| crystal | space group | system | method | result |
|---|---|---|---|---|
| Ni3AgSn2Bi | Cm | (010) face, thickness t = 4.2 Å | HSE | work function 4.48 eV |
| TiCoSn | P63/mmc | (11-20) face, thickness t = 8.8 Å | DFT-LDA | D(E) averaged from about 0.2 eV below to about 0.2 eV above E_F 1.106 states/eV per atom |
| InGa7PSb7 | Cm | neutral Sb vacancy (site 3 of 7), 32-atom cell | vdW-DF2 | calculated highest occupied to lowest unoccupied eigenvalue gap 0.000 eV |
| K3OBr | P4/mbm | (100) surface, 18.2 Å film | HISS | ionization energy 2.58 eV |